Calculated properties

crystal  space group  theory  result
Tl2InVBr6  P-1  r²SCAN+U+rVV10 shifted to the HSE06 gap  refractive index at long wavelengths 2.29; electronic permittivity 5.24; refractive index at 589 nm 2.12; birefringence at long wavelengths 0.169; birefringence at 589 nm 0.459; onset of direct absorption at 1 per μm 1.54 eV
CaY2Ag3In3  Amm2, No. 38  r2SCAN meta-GGA  unscreened plasma energy of free electrons 3.69 eV; least unscreened plasma energy over polarisations 2.67 eV; lowest plasmon 11.03 eV; plasmonic quality −ε1/ε2 at 633 nm 0.23; sunlight absorbed by an opaque piece 41 %; daylight through a 10 nm film 28 %
Y5Co2Ag  I4/mcm, No. 140  r2SCAN meta-GGA  net moment 0.01 μB/atom
Ba2Sn3Bi2  C2/m  r²SCAN+rVV10  quadrupole coupling size (Bi) 617 MHz; highest NQR line (Bi) 94.9 MHz
ScMgIr2  Fm-3m, No. 225  r2SCAN meta-GGA  absorption of a small sphere in water (400 to 700 nm) 22 μm²/μm³; absorption of a small sphere in water (700 to 1350 nm) 6.2 μm²/μm³
Li3Y3NpTe8  R-3m  r²SCAN+rVV10  sizes of spin moments (with spin-orbit coupling, Np) 3.12 μB
CsKPtP2  Cmcm, No. 63  r²SCAN+rVV10  energy of formation -0.69 eV/atom
monoclinic ilvaite CaFe3Si2O8(OH)  -  r²SCAN+U  hole mass (along a) 2.3 m_e
FeBr2F2  Cmmm, No. 65  r²SCAN+U+rVV10  field gradient Vzz (F) -7.05 ×10²¹ V/m²; field gradient's asymmetry (F) 0.57
AuNpN  P4/nmm  r2SCAN meta-GGA  sizes of spin moments (with spin-orbit coupling, Np) 2.45 μB; sizes of spin moments (with spin-orbit coupling, N) 0.18 μB; net spin moment (with spin-orbit coupling) 2.79 μB per formula unit
Y5BTe4  I4  r²SCAN+rVV10  elastic constant (C16) -10.5 GPa
Sc2Rh3Zn  P-3m1  r2SCAN meta-GGA  wavelength (dip in reflectance) 400 nm; reflectance (dip in reflectance) 37 %
Pt15CuZn4  P4/mmm, No. 123  r2SCAN meta-GGA  mean interband ε2 from 800 to 2500 nm 46
Na4ThS4  C2/m, No. 12  r²SCAN+rVV10  electron density of states mass 2.3 m_e; effective density of conduction states at 300 K 8.6e+19 per cm³; distance to the next conduction band 0.30 eV; hole mass 2.1 m_e; hole density of states mass 4.9 m_e; effective density of valence states at 300 K 2.7e+20 per cm³
CsRbCoCl4  P21/m, No. 11  r²SCAN+U+rVV10  volume 30.6 Å³/atom
NdPtAl  Pnma  r2SCAN meta-GGA  reflectance (450 nm) 49 %; reflectance (550 nm) 51 %; reflectance (633 nm) 56 %; reflectance (650 nm) 57 %
InS (indium(II) sulfide)  P63/mmc, No. 194  r²SCAN+rVV10  bulk over shear modulus 1.85; longitudinal sound speed 3.44 km/s; transverse sound speed 1.93 km/s; mean sound speed 2.15 km/s; Debye temperature 215 K; minimum lattice thermal conductivity 0.46 W/(m K)
CuHg2TeO6  C2/m, No. 12  r2SCAN meta-GGA  net moment 0.00 μB/atom
C30H22N2O2S4  P-1, No. 2  r²SCAN+rVV10  electron density of states mass 12 m_e; effective density of conduction states at 300 K 9.9e+20 per cm³; distance to the next conduction band 0.88 eV; hole mass 3.6 m_e; hole density of states mass 3.0 m_e; effective density of valence states at 300 K 1.3e+20 per cm³
La2Mg5Zn12  R-3m, No. 166  r2SCAN meta-GGA  states at the Fermi level per eV per atom of its element (La 5d) 0.82; states at the Fermi level per eV per atom of its element (La 4f) 0.10; states at the Fermi level per eV per atom of its element (Zn 3d) 0.005
C10H15NO3  P21  r²SCAN+rVV10  energy of formation -0.30 eV/atom
La2Rh4GaAs3  P-4m2, No. 115  r2SCAN meta-GGA  field gradient Vzz (La) -3.00 ×10²¹ V/m²; field gradient's asymmetry (La) 0.32; quadrupole coupling size (La) 14.9 MHz; highest NQR line (La) 3.17 MHz; field gradient Vzz (Ga) -5.81 ×10²¹ V/m²; field gradient's asymmetry (Ga) 0.00
CaNbWO6  Pc, No. 7  r²SCAN+U  bulk modulus 160 GPa
Ga2Te2Se  Cc, No. 9  r²SCAN+rVV10  elastic constant (C44) 21.0 GPa; elastic constant (C55) 18.9 GPa; elastic constant (C66) 13.1 GPa; elastic constant (C15) 0.9 GPa; elastic constant (C25) -1.1 GPa; elastic constant (C35) 2.8 GPa
Co3Cu2Ga8  Cmmm  r2SCAN meta-GGA  electrons per atom (filled shells, Co 3d) 8.0; band centre from the Fermi level (filled shells, Co 3d) -1.60 eV; electrons per atom (filled shells, Cu 3d) 9.7; band centre from the Fermi level (filled shells, Cu 3d) -4.07 eV; electrons per atom (filled shells, Ga 4s) 1.1; band centre from the Fermi level (filled shells, Ga 4s) -6.92 eV
CaZnP14  Pnma, No. 62  r2SCAN meta-GGA  mean Bader basin volume (Ca) 15.3 Å³; mean Bader basin volume (Zn) 14.9 Å³; mean Bader basin volume (P) 21.2 Å³
La6Rh2PtN  R3, No. 146  r2SCAN meta-GGA  plasma frequency 1.43 eV; rms Fermi velocity 1.62 ×10⁵ m/s; resistivity times mean free path 41.3 ×10⁻¹⁶ Ω m²; lowest plasma frequency 1.39 eV; highest plasma frequency 1.45 eV; resistivity times mean free path along best axis 40.5 ×10⁻¹⁶ Ω m²
C12H9ClFNO3  P-1, No. 2  HSE06 hybrid DFT  calculated least direct gap 3.62 eV; calculated band gap with spin-orbit coupling 3.48 eV
V2CrPd9  P4/mmm, No. 123  r2SCAN meta-GGA  electrons per atom (filled shells, V 3d) 3.7; band centre from the Fermi level (filled shells, V 3d) -2.01 eV; electrons per atom (filled shells, Cr 3d) 4.8; band centre from the Fermi level (filled shells, Cr 3d) -1.71 eV; electrons per atom (filled shells, Pd 4d) 9.3; band centre from the Fermi level (filled shells, Pd 4d) -3.03 eV
RbDyCdBr6  P-31c  r²SCAN+rVV10 shifted to the HSE06 gap  refractive index at 589 nm (across c) 1.83; refractive index at 589 nm (along c) 1.81
Ra2CrUO6  Fm-3m, No. 225  r²SCAN+U shifted to the HSE06 gap  refractive index at long wavelengths 2.14; electronic permittivity 4.58; refractive index at 589 nm 2.19; Abbe number 29; onset of direct absorption at 1 per μm 4.40 eV; calculated onset above band gap 0.51 eV
Ba6PtAg  P-31c, No. 163  r2SCAN meta-GGA  energy of formation -0.34 eV/atom